With MACE-MPA-0 (machine-learned potential), we obtain for a Hf atom occupying a Nb lattice site in Y2NbIr3 in P6_3/mmc, No. 194 (sublattice concentration 1/6) an energy of substitution of -0.54 eV.
With DFT-r2SCAN, we obtain for the neutral Ga self-interstitial in Ca2Au4AgGa3 in P-4m2, No. 115 (relative to the pure elements, supercell of 30 atoms) a defect formation energy of 0.74 eV.
Calculations on a nanosheet of 4H-AgI (4-layer-thick film) with HSE06+D3 yield a mean nearest-neighbor separation of 2.866 Å, a thickness d from the bottommost to the topmost atom of 26.17 Å and an average interlayer distance d of 7.372 Å.
Calculations on the (110) CuZn3Ga surface in Cmcm, No. 63 (t_film = 8.1 Å) with r2SCAN+rVV10 yield a vacuum work function of 4.37 eV.
With MACE-MPA-0 (machine-learned potential), we obtain for the (11-20) CsO3Br surface in R3m, No. 160 (t_film = 16.1 Å) a surface energy per unit area of 0.17 J/m^2.
With DFT-r2SCAN, we obtain for As substituting for S (site 3 of 3) in a sheet of N2S3Cl2 (1 in 15) a unit-cell parameter a of 5.501 Å, a unit-cell edge length b of 6.576 Å, a thickness d from the bottommost to the topmost atom of 3.044 Å, a d_avg (doped site to nearest atom) of 1.840 Å and a relative change in area per atom of 0.544 %.
Calculations on InBP2 in R3m with DFT-PBEsol yield a DOS near EF (about ±0.4 eV) of 0.136 states/eV per atom.
With DFT-r2SCAN, we obtain for the (100) ordered CdSe0.4Te0.6 surface in Imm2, No. 44 (t_film = 9.0 Å) a surface energy per unit area of 0.29 J/m^2.